formula	space group	theory	V/N [Å^3/atom]
rhombohedral Ni₃In₂Sn intermetallic	R32	DFT-HSE06	17.2